DFT results

Compound, System, Method, Remark, Excess specific resistance relative to the clean boundary [fΩ m²], Specific resistance [fΩ m²], Electron reflection coefficient R (mean) [%], Landauer conductance per unit area [×10¹⁵ S/m²]
Mg at the Σ5 (310)[001] symmetric tilt boundary in body-centred cubic W, "substituting for W, 3.15 solute atoms per nm²", PBEsol with spin–orbit coupling + Landauer transport, the same calculation in r2SCAN missed its lab check on pure metals' clean boundaries; may not be converged, 0.59, 1.83, 59.6, 0.3259
Sn substituting for Cu at the Σ5 (310)[001] symmetric tilt grain boundary in θ-CuAl2, 1.1 solute atoms per nm², LAK + Landauer transport, the same calculation in r2SCAN missed its lab check on pure metals' clean boundaries; may include another fault beside the boundary; may not be converged, 0.080, 0.604, 35.5, 0.5873
Sn in the core of a Σ7 (0001) twist GB in hexagonal close-packed Ru, "substituting for Ru, 0.75 solute atoms per nm²", r2SCAN + Landauer transport, this method missed its lab check on pure metals' clean boundaries; may not be converged, 0.061, 0.688, 53.7, 0.7805
Al at the symmetric Σ9 (114)[1-10] tilt GB in Rh (fcc), "substituting for Rh, 0.82 solute atoms per nm²", PBEsol + Landauer transport, the same calculation in r2SCAN missed its lab check on pure metals' clean boundaries; may not be converged, 0.010, 0.429, 50.3, 1.171
Ti substituting for Al at the Σ3 (112)[1-10] symmetric tilt grain boundary of L1₂ Al3Sc, 0.61 solute atoms per nm², r2SCAN + Landauer transport, this method missed its lab check on pure metals' clean boundaries; may not be converged, -0.050, 1.73, 49.3, 0.2854